DFT results

1. LuPtP [F-43m]: r2SCAN+rVV10 mass per unit volume 11.87 g/cm^3, E<sub>hull</sub> (compound itself excluded from the hull) 357 meV atom⁻¹, atomisation energy per atom 5.82 eV/atom, N(E<sub>F</sub>) 0.03 per eV per atom
2. vanadium gold nitride (V<sub>2</sub>Au<sub>3</sub>N) [P-3m1, no. 164]: DFT-r2SCAN mass per unit volume 13.83 g/cm^3, E<sub>hull</sub> (compound itself excluded from the hull) 15 meV atom⁻¹, atomisation energy per atom 4.60 eV/atom, N(E<sub>F</sub>) 0.44 per eV per atom
3. scandium titanium nitride (ScTiN<sub>2</sub>) [P4/nmm, no. 129]: r2SCAN+rVV10 mass per unit volume 4.87 g/cm^3, E<sub>hull</sub> (compound itself excluded from the hull) 24 meV atom⁻¹, atomisation energy per atom 6.80 eV/atom, N(E<sub>F</sub>) 0.25 per eV per atom
4. KCuFe2O4 [P-6m2]: r2SCAN+U mass per unit volume 4.82 g/cm^3, E<sub>hull</sub> (compound itself excluded from the hull) 77 meV atom⁻¹